[r2SCAN] hexagonal Zr4W3Mo3Re2 (space group #187), (0001) slab: E_surf = 2.99 J/m2
[r2SCAN] BeGeSi29N40 (space group P1), (100) surface: E_surf = 2.57 J/m2